Simulation summary

Within TASK on r2SCAN geometries, GaSb (F-43m) with Si on 6.25% of the Sb sites (1.1×10²¹ cm⁻³) (periodic array of neutral dopants, at the undoped r2SCAN+rVV10 lattice, no spin-orbit coupling) (remark: not checked against measurements) is found to have a CBM-referenced L-valley energy of the dopant-free host of 0.225 eV, a change in L-valley energy upon doping, measured from the conduction band edge of -0.040 eV, a Δ-valley energy at 0.81 Γ–X relative to the CBM (undoped) of 0.683 eV and an energy shift upon doping of the conduction valley at 0.81 of the Γ–X distance, measured from the band edge of -0.060 eV. the aqueous conversion of [Hg(C2H4NO2)(OH)(H2O)] (distorted seesaw, singlet, ligand bound by 1 amine N and 1 carboxyl O) to [Hg(C2H4NO2)(OH)] (T-shaped, singlet, ligand bound by 1 amine N and 1 carboxyl O) (balanced by liquid water; ligand, in any protonation state: glycinate) was studied in PBE0-D3(BJ)/SMD//B3LYP-D4 with no outer waters (remark: not checked against measurements), where its standard Gibbs energy change (ΔG°, 25 °C) equals -5.6 kJ/mol. Within optB88-vdW//rev-vdW-DF2, the carbon-depositing step CCHCCC* → CCHCC* + C* on mixed aluminum/ruthenium-terminated RuAl(110) (remark: the same calculation in rev-vdW-DF2 missed its lab check) is found to have a forward activation barrier from the adsorbed reactant of 1.08 eV. Cl substituting for Y in an off-center position in yttrium monosilicide in Cmcm was studied in r2SCAN + defect scattering theory (remark: not checked against measurements), where its orientationally averaged specific residual resistivity (dilute limit) equals 89.9 μΩ cm per at.%, its dρ_0,a/dc (c → 0) equals 162 μΩ cm per at.%, its specific residual resistivity along the b axis (dilute limit) equals 87.7 μΩ cm per at.% and its specific residual resistivity along the c axis (dilute limit) equals 20.2 μΩ cm per at.%. Within HSE06 ΔSCF on r2SCAN+rVV10 geometries, a surface Si atom (bonded to 3 O, and to C of the adsorbate; 2.3 Å below the adsorbate-free surface's top heavy atom) beside reacted AlMe2Cl (split into CH3AlCl2 (with Cl from the slab, on Cl) and CH3 (on Si)) on α-cristobalite SiO₂(101) at a surface chlorine coverage of 4.9 nm⁻² (at a coverage of 0.61/nm²) (remark: its lab check passed, but had no case like this; other products may be lower) is found to have a Si 2p3/2 BE (vs. E_vac of the adsorbate-free surface, one-point calibration to experiment) of 108.23 eV and a XPS chemical shift of Si 2p3/2 from the substrate component of -0.83 eV. β-phase Ga₂O₃ (C2/m) at a doping level of 3.2×10²¹ cm⁻³ (Y substituting for 8.33% of the Ga atoms) (periodically repeated neutral dopants, site with 6 O neighbors, r2SCAN lattice constants of the pristine host, no SOC) was studied in HSE06 on r2SCAN geometries (remark: not checked against measurements), where its dopant-induced VB edge shift (host-core reference) equals -0.046 eV, its unfolded spectral weight of the valence band maximum equals 87 %, its Y character at the top of the valence band equals 0.6 %, its conduction-band shift ΔE_c relative to the undoped crystal, aligned at the host cores equals 0.268 eV, its spectral weight retained by the conduction band edge equals 87 % and its Y character of the CBM equals 1.9 %. A C atom (bonded to H, 2 C and Hf; one of 5 alike) of intact adsorbed HfCp(NMe2)3 on fluorinated monoclinic HfO2(-111), with 18.3 F per nm² (coverage 0.76 per nm²) was studied in r2SCAN on r2SCAN+rVV10 geometries (remark: the surface is metastable, as it has a lower form; a bond of the surface opens), where its ground-state Bader charge of C equals -0.20 e, its final-state partial charge on C from Bader analysis, including the charge of the core hole equals -1.27 e, its core-hole-induced increase in the adsorbate's Bader electron count (overestimates CT) equals 0.07 and its spread of initial-state C 1s binding-energy shifts over like sites (maximum minus minimum) equals 0.22 eV. Within PBEsol on HSE06 geometries, an O vacancy (charge 0; 1.1 Å into the amorphous Al2O3 from the interface; nearest its centre are Al at 1.5 Å, Al at 1.7 Å and Zr at 2.0 Å) in a stack of amorphous ZrO2 on amorphous Al2O3 (remark: atoms' shifts narrowly missed their lab check; one small model of the interface) is found to have an initial-state O 1s BE shift due to the defect for the atom with the lower of 2 distinct values 2.7 Å from its center of -0.47 eV, a defect-induced initial-state O 1s binding-energy shift for one atom 2.7 Å from the defect center (higher-valued of 2 site types at that distance) of 0.00 eV, a defect-induced O 1s BE shift in the initial-state approximation (one atom, 2.8 Å from the defect center) of 0.03 eV, an initial-state O 1s BE shift due to the defect for the atom with the lower of 2 distinct values 2.9 Å from its center of -0.25 eV, a defect-induced initial-state O 1s binding-energy shift for one atom 2.9 Å from the defect center (higher-valued of 2 site types at that distance) of -0.14 eV and a defect-induced Al 2p BE shift in the initial-state approximation (one atom, 3.3 Å from the defect center) of -0.03 eV. Within DFT-r2SCAN, a substitutional bismuth atom (Bi(Nb)) in niobium metal in Im3̄m is found to have a QTAIM atomic charge q(Bi) of -0.93 e, an atomic magnetic moment of bismuth of 0 Bohr magnetons, a V_rel of 6.3 Å^3 and a shortest Bi-Nb interatomic distance of 2.98 angstrom. Within PBEsol (partly with r2SCAN force constants) + T-matrix and Boltzmann transport, O on Ge's site in zinc-blende GeSi in F-43m (ordered model, charge -1, 1 unpaired electron, O relaxed off the site, like an interstitial beside a vacancy, no free-carrier scattering, 1e20 defects/cm³) (remark: the same calculation in r2SCAN missed its lab check on dopants that give free carriers; leaves out scattering by the defect's spin or reorientation; from a small supercell, whose images affect the defect strongly; the real, disordered material conducts heat much less well; rough, as an atom is too loosely held to be harmonic; the force constants are rough) is found to have a lattice thermal conductivity suppression (1 − κ_L/κ_L,0) at 300 K of 75 % and a 1/κ_defective − 1/κ_pristine at 300 K of 28 m K/kW. Platinum at the zirconium position (Pt(Zr)) in monoclinic zirconium oxide (net magnetization 1 μB (q = -3), 0 μB (q = -4), metastable geometry for q = -4) was studied in HISS (remark: one charge is never the lowest (negative U); it has rearranged away from the named sites; a lower electronic state was found; such barriers missed their lab check, and real ones can be far lower), where its classical electron capture barrier at charge -3 from the configuration coordinate diagram equals 0.14 eV and its E_b (Marcus), electron capture, q = -3 equals 0.12 eV. an OH-treated Ga dangling bond (N3 back-bonded) near the Si₃N₄/Al₀.₂₅Ga₀.₇₅N interface on the polar faces (within Al₀.₂₅Ga₀.₇₅N at 0.6 Å from interface 1, formed by Si₃N₄ and the metal-polar (0001) surface of Al₀.₂₅Ga₀.₇₅N) was studied in DFT-HSE06 (remark: one site in one model; the passivant also bonds to other atoms; its depth differs with its charge), where its total spin moment in charge state +1 equals 1 Bohr magnetons and its largest local magnetic moment by Hirshfeld analysis, on N, charge state +1 equals 0.45 Bohr magnetons. Ir migration by the vacancy mechanism in NbN in P-6m2 (on Nb's site, paired with a vacancy of Nb) was studied in PBEsol on r2SCAN geometries (remark: not checked against measurements; activation energies built on it missed their lab check), where its migration barrier within the (001) plane equals 3.57 eV, its upper-bound activation energy for migration in three dimensions equals 4.27 eV and its peak energy of the highest impurity–vacancy exchange step, measured from the most strongly bound impurity–vacancy pair equals 3.41 eV. Within r2SCAN ΔSCF on r2SCAN+rVV10 geometries, a surface Ru atom (bonded to 9 Ru, and to 2 C of the adsorbate; 0.1 Å above the adsorbate-free surface's top heavy atom; one of 2 alike) beside intact adsorbed ZrCp(NMe2)3 on bare Ru(0001) surface (at a coverage of 0.99/nm²) (remark: its lab check passed, but had no case like this; partly dissociated, with a bond stretched by over 18%) is found to have a Ru 3d5/2 core-level binding energy relative to E_F (calibrated against one experimental peak) of 279.70 eV, a XPS chemical shift of Ru 3d5/2 from the substrate component of -0.30 eV, an initial-state part of BE(Ru 3d5/2) − BE(substrate Ru 3d5/2) of -0.35 eV and a final-state (screening) contribution to the Ru 3d5/2 binding energy shift from the substrate line of 0.05 eV. An N atom (bonded to 1 B at 1.44 Å and 5 Ti at 2.12 to 2.43 Å; bonded to the added B; in the electrode's outer plane) at interstitial B (1.2 Å outside the electrode's outer plane) in a stack of m-ZrO₂(010) with TiN(001) top and bottom electrodes and 5.5 additional O atoms per nm² was studied in DFT-r2SCAN (remark: one small model of the interface; includes a wider rearrangement of the stack), where its ground-state Bader charge of N equals -2.02 e. A substitutional indium atom neighboring a substitutional carbon atom (In(Si)–C(Si)) in silicon (charge 0, spin 1/2, about Cs symmetry, nucleus: Si with 3 Si at 2.32 to 2.34 Å and 1 In at 2.61 Å, with the most spin, mean of 2 alike) was studied in DD-PBE0 on HSE06 geometries (remark: the cell is far too small for this state; the isotropic part lacks core polarization), where its ²⁹Si isotropic hf coupling (A_xx + A_yy + A_zz)/3 equals -11.1 MHz and its axial component b of the ²⁹Si hyperfine tensor (A∥ = a + 2b) equals -9.13 MHz.